Tl2Se (P-3m1); r2SCAN (remark: doubtful); lattice constant c 5.809 Å
SrAu2S2 (P-3m1); r2SCAN (remark: doubtful); lattice constant c 7.265 Å